zinc-blende AlP(110), thickness t = 7.8 Å
functional: PW91
electron affinity: 4.2 eV

WMoSe4 in P-6m2, neutral lithium interstitial (Li_i), 24-atom supercell, referenced to the pure elements
functional: DFT-PBE
remark: doubtful: it includes the strain energy of another functional's geometry
defect formation energy: -0.1 eV

Ge2STe in Cm
functional: DFT-PBEsol
theoretical widest gap near the Fermi level: 0.338 eV
theoretical gap between filled and empty levels: 0.338 eV

WMoO6 in Pmn2_1, two-dimensional structure, 1-layer
functional: rev-vdW-DF2
mean electron mass: 0.50 electron masses

CsO2 in I4/mmm, N substituting for O, under -2% of biaxial strain in the (001) plane, 1 in 16
functional: DFT-PBEsol
lattice constant a: 4.237 Å
lattice constant c: 7.227 Å
mean distance from the doped site to its nearest neighbour: 1.184 Å
change in volume per atom: 0.935 %

Hg2Zn3Te2SSe2 in Cm
functional: Stillinger-Weber (force field)
volume: 26 Å³ per atom

WMoAl10 in P312, tin at the aluminum position (Sn_Al) (site 3 of 5), sublattice concentration 1/30
functional: DFT-PBEsol
remark: doubtful: it includes the strain energy of another functional's geometry
substitution energy: 1.0 eV

wurtzite InSb in P63mc, (10-10) surface, 12.1 Å film
functional: DFT-PBE
electron affinity: 4.1 eV
observed: InSb (F-43m): electron affinity = 4.59 eV (300 K)

MoCoSi in F-43m, neutral silicon vacancy (V_Si), cell size N_atoms = 24
functional: DFT-PBEsol
remark: doubtful
density of states within about 0.4 eV of the Fermi level: 0.729 states/eV per atom

γ-TiAl in P4/mmm, (110) surface, 16.0 Å film
functional: DFT-PBE
density of states within about 0.2 eV of the Fermi level: 0.997 states/eV per atom

HfTi2C3 in P-3m1, neutral oxygen interstitial (O_i), cell size N_atoms = 24
functional: DFT (r2SCAN)
largest shift of a host atom: 0.234 Å

ZrSeS, sheet
functional: GFN1-xTB (tight binding)
hole mass (harmonic mean over directions): 0.459 m_e

CoAg in P4/nmm
functional: DFT-PBEsol
remark: without LO-TO splitting
top optical phonon: 271 cm⁻¹

ZrTiN2(10-10) in R-3m, thickness t = 5.4 Å
functional: DFT-PBEsol
density of states within about 0.2 eV of the Fermi level: 0.569 states/eV per atom

tetragonal rutile SnO2, neutral tin vacancy (V_Sn), 24-atom simulation cell, +3% equibiaxial strain parallel to (001)
functional: DFT (LDA)
net spin moment of the cell: 3.926 μB
largest spin moment on one atom: 0.497 μB

CaC2-type BaO2
functional: PW91
theoretical band gap: 2.4 eV

SnO, indium at the tin position (In_Sn) in a sheet, In doping level: 5.56%
functional: revPBE+D3(BJ)
work function: 4.4 eV

C54-TiSi2, neutral silicon vacancy (V_Si), cell size N_atoms = 36
functional: DFT-PBE
density of states within about 0.4 eV of the Fermi level: 0.442 states/eV per atom

InScO3 in C2/m
functional: DFT-PBE
remark: doubtful: it includes the strain energy of another functional's geometry
energy of formation: -2.4 eV per atom

BaSi2 in P6/mmm, gallium at the silicon position (Ga_Si), sublattice concentration 1/24
functional: DFT-PBEsol
remark: doubtful: the cells may differ in a second way, such as a distortion that only some of them made, so their differences needn't come from the stated change
density of states within about 0.4 eV of the Fermi level: 0.495 states/eV per atom

SnSi4Ge3C2 in Imm2
functional: PET-OMAD-S (machine-learned potential)
volume: 17 Å³ per atom

CaCuH3 in Pm-3m, cobalt at the copper position (Co_Cu), sublattice concentration 1/8
functional: MACE-MPA-0 (machine-learned potential)
substitution energy: -1.0 eV

WGeSi(100) in Cmcm, thickness t = 4.6 Å
functional: DFT-PBEsol
mean distance to the nearest neighbour: 2.561 Å
distance between the film's outermost nuclei: 2.911 Å
shortest distance between two atoms: 2.514 Å

tetragonal SrHfO3 in I4/mcm, V substituting for Hf, 1 in 8
functional: PBEsol+U
net spin moment of the cell: 1.001 μB
largest spin moment on one atom: 1.075 μB